Formula	Functional	Distance between the newly bonded Ta and Si atoms in the first product [Å]	MBO(Ta–Si) for the new bond in the first product	Hirshfeld atomic charge of tantalum in product 1 [e]	new H–N bond length in the second product [Å]	Mayer bond order of the new H-N bond in the second product
the gas-phase silylation Ta((CH3)3CN)(N(CH3)2)3 + SiH2Cl2 → Ta((CH3)3CN)(N(CH3)2)2(SiHCl2) + HN(CH3)2	ωB97X-D3(BJ)	2.59	0.85	0.55	1.01	0.98